Computed values

An O atom (bonded to 3 Ga; 2.64 Å from the defect) at an O vacancy holding one H (charge +1; as H on metal; the missing O was bonded to 2 Ga and 1 Zn; nearest metals Ga at 1.8 Å, Zn at 2.0 Å, Ga at 3.1 Å, Ga at 3.5 Å and Zn at 3.6 Å) in a-Ga-Zn-O (cation ratio Ga:Zn = 1:1) was studied in HSE06 on r2SCAN geometries (remark: such values missed their lab check; a learned potential made the glass), where its quadrupole coupling C_Q of ¹⁷O equals 4.38 MHz. Within RPBE//rev-vdW-DF2, the reaction Rh(CH2CHCH2)(CO)2* → Rh(CO)2* + CH2CHCH2* on Al/Rh-terminated RhAl(110) precovered with 4.0 C2H5 per nm² (1.01 nm² cell) (remark: DFT didn't follow the whole path) is found to have an energy of the transition state relative to the gas-phase reactant of 1.73 eV and an energy of the transition state less that on the clean surface, both relative to the gas of 2.42 eV. gaseous Ti(OMe)4(AsH3) (name: (arsine)tetramethoxotitanium) was studied in binary-encounter-Bethe (BEB) theory on Hartree-Fock orbitals with an ωB97M-V threshold (remark: not checked against measurements), where its peak total electron-impact ionization cross section equals 24.7 Å² and its electron energy at the peak of the ionization cross section equals 81 eV. a bilayer of GaSe-type Ga2SSe (Se-Ga-Ga-S from the bottom) on SnS2 in AbC BaaB stacking (sites lettered from the bottom, anions in capitals, strained to a common lattice) was studied in HSE06-D3(BJ) on r2SCAN+rVV10 geometries (remark: not checked against measurements; sensitive to the layer spacing, which this method didn't relax), where its energy relative to AbC AccA stacking equals 8.42 meV per unit cell. Within r2SCAN, an O atom (bonded to 1 Ga and 2 Zn; 2.08 Å from the defect) at interstitial H (charge +1; as a hydroxyl; nearest metals Ga at 2.4 Å, Zn at 2.6 Å, Ga at 2.6 Å, Zn at 3.1 Å and Ga at 3.1 Å) in amorphous Ga-Zn oxide (Ga:Zn = 5:1) (remark: not checked against measurements; a learned potential made the glass; includes a lasting rearrangement of the glass; without the cell's charged background, about 0.2 eV higher per unit of positive charge; with the core hole its sign may differ) is found to have an initial-state O 1s binding-energy shift (relative to its element's mean in the defect-free film) of -0.06 eV and an initial-state O 1s binding-energy shift (relative to the same atom without the defect) of 0.39 eV. Niobium incorporated on the zirconium sublattice paired with scandium incorporated on the zirconium sublattice (Nb_{Zr}–Sc_{Zr}) in monoclinic zirconium(IV) oxide (charge -1, spin 1/2, about C1 symmetry, nucleus: Zr with 7 O at 2.04 to 2.29 Å, 3.41 Å from the atom with the most spin) was studied in HSE06, where its net spin on the atom (in its Voronoi cell) equals 0.009 electrons, its net s spin on the atom (in its PAW sphere) equals 0.003 electrons and its net d spin on the atom (in its PAW sphere) equals 0.006 electrons. An O atom (bonded to 1 Ga and 3 Zn at 1.88 to 2.42 Å) in amorphous Ga-Zn oxide (Ga:Zn = 1:2) (defect-free, quenched sample 7) was studied in r2SCAN with semicore states (remark: such values missed their lab check; a learned potential made the glass; the sign means little, as η is near 1), where its quadrupole coupling C_Q of ¹⁷O equals 3.84 MHz. Within HSE06 ΔSCF on r2SCAN+rVV10 geometries, an F atom (bonded to C, and to Hf of the surface) of intact adsorbed CH2F2 on hydroxyl-covered monoclinic HfO2(-111) with OH densities of 2.3 nm⁻² (terminal) and 2.3 nm⁻² (bridging) (coverage 0.76 per nm²) (remark: its lab check passed, but had no case like this) is found to have a core-level F 1s binding energy (from the vacuum level of the adsorbate-free surface, calibrated to one measured line) of 692.98 eV. Magnesium incorporated on the silicon sublattice paired with a silicon-on-nitrogen antisite defect (Mg_{Si}–Si_{N}) in β-trisilicon tetranitride (P63/m, no. 176) (on the N site with 3 Si neighbours at a mean 1.73 Å, net spin 0 μB at charge +1 and 1 μB at charge 0) was studied in HSE06 (remark: such energies were too low in their lab check), where its vertical emission energy if radiative (electron capture at charge +1) equals 1.75 eV, its vertical photoionization energy (electron release from charge 0) equals 3.70 eV, its vertical emission energy if radiative (hole capture at charge 0) equals 2.07 eV and its vertical photoionization energy (hole release from charge +1) equals 4.02 eV. a shorted capacitor of polar (Pca21) Hf0.5Zr0.5O2 (111) between Rh(111) electrodes (6 cation planes thick, ordered alloy, fcc Rh strained to fit the film, abrupt single-domain model, polarization counted from cubic fluorite, with 1 O removed for each outermost cation at its top interface, polarized away from the top interface, planes counted from the interface that the polarization points away from) was studied in r2SCAN+rVV10 (remark: not checked against measurements), where its out-of-plane polar cation-anion offset in cation plane 2 equals 0.19 Å, its out-of-plane polar cation-anion offset in cation plane 3 equals 0.19 Å, its out-of-plane polar cation-anion offset in cation plane 4 equals 0.20 Å, its out-of-plane polar cation-anion offset in cation plane 5 equals 0.19 Å and its out-of-plane polar cation-anion offset in cation plane 6 equals 0.25 Å. Within r2SCAN, nitrogen interstitial close to the amorphous Al2O3/amorphous InGa3Zn2O8 interface (0.7 Å into the amorphous InGa3Zn2O8 from interface 2, bonded to 1 In + 2 O at charge +3, bonded to 1 Ga + 1 O + 2 Zn at charge -1) (remark: one site in one model; the glass itself may hold the carrier; includes a wider rearrangement of the stack; not converged with the cell's size; the same calculation in HSE06 missed its lab check) is found to have a transition level above valence band of amorphous InGa3Zn2O8 (+3/+2) of 0.63 eV. Within r2SCAN with HSE06 band edges, Ir on Y's site in YAG (Y3Al5O12) (Ia-3d) (remark: such peaks were too low in GaN) is found to have an emission peak if radiative (electron capture at charge +1) of 1.98 eV. Within HSE06, boron incorporated on the silicon sublattice paired with an oxygen vacancy (B_{Si}–V_{O}) in disilicon dinitride oxide (Si2N2O) (Cmc21, no. 36) (in its lowest form at each charge) (remark: not checked against measurements) is found to have a transition level above valence band (+1/0) of 2.82 eV, a pressure coefficient of the transition level's height above the valence band (+1/0) of -3 meV/GPa and a pressure coefficient of the transition level's depth below the conduction band (+1/0) of 61 meV/GPa. Within r2SCAN on HSE06 geometries, Ga on Si's site next to P on Si's site in alpha-quartz SiO2 (P3221) (charge +1, spin 1/2, about C1 symmetry) (remark: HSE06, which gave the structure, may spread the hole too far) is found to have a net spin on all the Ga atoms of -0.01 electrons, a net spin on all the O atoms of 1.03 electrons, a net spin on all the P atoms of 0.00 electrons and a net spin on all the Si atoms of -0.02 electrons. A substitutional silicon dopant paired with a carbon self-interstitial (Si_{C}–C_{i}) in diamond (carbon) (charge +1, spin 1/2, about Cs symmetry, nucleus: C with 3 C at 1.52 to 1.53 Å and 1 Si at 1.76 Å, 4.04 Å from the atom with the most spin) was studied in r2SCAN on HSE06 geometries (remark: in a test radical the isotropic part was over 25% off the all-electron value), where its isotropic ¹³C hyperfine coupling a equals 20.6 MHz and its axial ¹³C hyperfine coupling b (A∥ = a + 2b) equals 2.91 MHz. interfacial diffusion of Au at the Rh(111)/α-quartz SiO2(0001) coincidence interface with O termination (matched at 13:4 surface cells, rotated by 13.9°, SiO2 strained by -1.5% and -1.5%) was studied in r2SCAN (remark: this method missed its lab check; an idealized interface), where its migration barrier of the pair of substitutional Au and a vacancy on Rh sites (along [-101]) equals 2.57 eV, its migration barrier of the pair of substitutional Au and a vacancy on Rh sites (along [1-21]) equals 2.57 eV, its migration barrier of the Au interstitial or interstitialcy (along [-101]) equals 2.51 eV and its migration barrier of the Au interstitial or interstitialcy (along [1-21]) equals 2.51 eV.